Simulation summary

formula; space group; system; functional; calculated E_gap [eV]
InAlNSb; R3m; on the lattice of InGaNSb; DFT (PBE); 0.00